Calculated properties

TiMo2Te6 in C2/m was studied in rVV10 (remark: doubtful), where its density of states within about 0.2 eV of the Fermi level equals 0.429 states/eV per atom. Within rMGGAC, RhP in Pnma is found to have a density of states within about 0.2 eV of the Fermi level of 0.398 states/eV per atom. MoV2N in C2/m was studied in r²SCAN+SOC, where its density of states within about 0.2 eV of the Fermi level equals 0.682 states/eV per atom and its mean Fermi velocity equals 3.874 10⁵ m/s. Within WC, RhTa in P4/mmm is found to have a density of states within about 0.2 eV of the Fermi level of 0.763 states/eV per atom and a mean Fermi velocity of 6.110 10⁵ m/s. ordered YAs0.75Sb0.25 in Cmmm was studied in MN12-L, where its density of states within about 0.2 eV of the Fermi level equals 0.087 states/eV per atom. Within DFT (PBEsol), InCu4Er in F-43m is found to have a density of states within about 0.2 eV of the Fermi level of 1.291 states/eV per atom and a spin polarisation near the Fermi level of -77.57 %. Within DFT (PBEsol), Cr3Ta4 in I4/mmm is found to have a density of states within about 0.2 eV of the Fermi level of 1.132 states/eV per atom, a shear modulus (Hill average) of 52.55 GPa, a Young's modulus (Hill average) of 146.5 GPa, an elastic constant C11 of 355.8 GPa, an elastic constant C12 of 167.9 GPa and an elastic constant C13 of 166.3 GPa. Within r2SCAN meta-GGA, Cu3AsTe2Se2 in C2 is found to have a density of states within about 0.2 eV of the Fermi level of 0.295 states/eV per atom. Nb5Pb in Cmmm was studied in OFR2, where its density of states within about 0.2 eV of the Fermi level equals 0.837 states/eV per atom. Ca2Sc6O in Fm-3m was studied in WC, where its density of states within about 0.2 eV of the Fermi level equals 1.633 states/eV per atom. Within DFT-LDA, TaHf3CN3 in Pmmm is found to have a density of states within about 0.2 eV of the Fermi level of 0.292 states/eV per atom. Au2Sr in Fd-3m was studied in optPBE-vdW, where its density of states within about 0.2 eV of the Fermi level equals 0.651 states/eV per atom. Al3CuNiCo in P3m1 (+1.6% biaxial strain parallel to (11-20)) was studied in DFT (PBEsol), where its density of states within about 0.2 eV of the Fermi level equals 0.418 states/eV per atom, its Drude plasma energy (mean over directions) equals 4.914 eV, its resistivity times mean free path, ρλ (mean over directions) equals 11.84 10⁻¹⁶ Ω m², its energy relative to the unstrained cell equals 5.939 meV/atom and its mean in-plane stress, positive in tension equals 4.797 GPa. LaPt4Zn in P-6m2 was studied in r2SCAN meta-GGA, where its density of states within about 0.2 eV of the Fermi level equals 0.608 states/eV per atom, its Drude plasma energy (mean over directions) equals 3.880 eV, its Drude plasma energy (in the basal plane) equals 3.498 eV, its Drude plasma energy (along c) equals 4.550 eV, its resistivity times mean free path, ρλ (mean over directions) equals 14.79 10⁻¹⁶ Ω m² and its resistivity times mean free path, ρλ (in the basal plane) equals 17.88 10⁻¹⁶ Ω m². Al3Ni in Pmmm was studied in r2SCAN meta-GGA, where its density of states within about 0.2 eV of the Fermi level equals 0.398 states/eV per atom, its Drude plasma energy (mean over directions) equals 7.826 eV and its resistivity times mean free path, ρλ (mean over directions) equals 7.606 10⁻¹⁶ Ω m². Within DFT (PBEsol), WNbSi in Fmmm is found to have a density of states within about 0.2 eV of the Fermi level of 0.783 states/eV per atom, a shear modulus (Hill average) of 118.8 GPa, a Young's modulus (Hill average) of 307.0 GPa, a Drude plasma energy (mean over directions) of 4.368 eV, a resistivity times mean free path, ρλ (mean over directions) of 10.82 10⁻¹⁶ Ω m² and a Poisson's ratio (Hill average) of 0.292. AlCaSr2 in P4mm was studied in HSE06 hybrid DFT, where its density of states within about 0.2 eV of the Fermi level equals 0.642 states/eV per atom, its shear modulus (Hill average) equals 13.60 GPa, its Young's modulus (Hill average) equals 33.08 GPa, its elastic constant C11 equals 37.81 GPa, its elastic constant C12 equals 8.15 GPa and its elastic constant C13 equals 14.00 GPa. Zn4Ag3 in I4/mmm was studied in DFT-LDA, where its density of states within about 0.2 eV of the Fermi level equals 0.257 states/eV per atom. Within DFT (PBEsol), PtZrGe in P63mc is found to have a density of states within about 0.2 eV of the Fermi level of 0.261 states/eV per atom, a shear modulus (Hill average) of 68.01 GPa, a Young's modulus (Hill average) of 178.3 GPa, an elastic constant C11 of 274.7 GPa, an elastic constant C12 of 153.1 GPa and an elastic constant C13 of 98.61 GPa. NbHfC in R3m was studied in DFT-LDA, where its density of states within about 0.2 eV of the Fermi level equals 0.665 states/eV per atom and its mean Fermi velocity equals 3.800 10⁵ m/s. GaCu2Ag in P4/mmm (in the RhCu2Ga lattice) was studied in r²SCAN-L, where its density of states within about 0.2 eV of the Fermi level equals 0.279 states/eV per atom and its mean Fermi velocity equals 10.91 10⁵ m/s. Ni3Cu2La in P6/mmm was studied in r2SCAN meta-GGA, where its density of states within about 0.2 eV of the Fermi level equals 0.557 states/eV per atom. GaMn2B6 in R-3m was studied in r2SCAN meta-GGA, where its density of states within about 0.2 eV of the Fermi level equals 0.349 states/eV per atom, its spin polarisation near the Fermi level equals 20.49 % and its largest spin moment on one atom equals 3.564 μB. Within TPSS, Y6O in P-31m (in the Sc6O lattice) is found to have a density of states within about 0.2 eV of the Fermi level of 1.083 states/eV per atom. RuV7 in Im-3m was studied in N12-SX, where its density of states within about 0.2 eV of the Fermi level equals 0.964 states/eV per atom. MgIr3 in Imm2 (-2.25% biaxial strain in the (001) plane) was studied in r2SCAN meta-GGA, where its density of states within about 0.2 eV of the Fermi level equals 0.429 states/eV per atom, its mean Fermi velocity equals 6.054 10⁵ m/s, its energy relative to the unstrained cell equals 24.44 meV/atom and its mean in-plane stress, positive in tension equals -12.66 GPa. VW2CN2 in C2 was studied in r²SCAN+D3(BJ)-ATM, where its density of states within about 0.2 eV of the Fermi level equals 0.343 states/eV per atom. Within HSE06 hybrid DFT, WRb2OCl5 in I4mm (+1.5% strain applied along the [001] axis) is found to have a density of states within about 0.2 eV of the Fermi level of 0.423 states/eV per atom. MgAuCa2 in P4/mmm (in the Ca2AuAg lattice) was studied in optPBE-vdW, where its density of states within about 0.2 eV of the Fermi level equals 0.796 states/eV per atom and its mean Fermi velocity equals 4.711 10⁵ m/s. Pt2Ta in Cmcm was studied in DFT (PBEsol), where its density of states within about 0.2 eV of the Fermi level equals 0.445 states/eV per atom, its Drude plasma energy (mean over directions) equals 4.178 eV, its resistivity times mean free path, ρλ (mean over directions) equals 15.76 10⁻¹⁶ Ω m² and its energy relative to the I4/mmm structure equals -7.88 meV/atom. Within r²SCAN+rVV10, Ga3Co4Mn in R-3m is found to have a density of states within about 0.2 eV of the Fermi level of 0.532 states/eV per atom, a spin polarisation near the Fermi level of 27.68 % and a largest spin moment on one atom of 3.335 μB. VMoSi2C4 in P3m1 (on the lattice of WMoSi2C4) was studied in r²SCAN-L, where its density of states within about 0.2 eV of the Fermi level equals 0.398 states/eV per atom.